DFT results

TlBrCl (Fmm2)
functional: r²SCAN+rVV10
hydrogenic acceptor binding energy: 183.5 meV
orbit radius of an acceptor-bound hole in the hydrogenic model: 4.8 Å
static dielectric constant for point-charge screening: 9.9